According to r²SCAN, the (210) face of NaPrPb (No. 62) has a surface energy of 0.63 J/m².
According to DD-r2SCANH with spin-orbit coupling, Ga₂Si₂O₇ (No. 15) has a calculated band gap of 8.07 eV.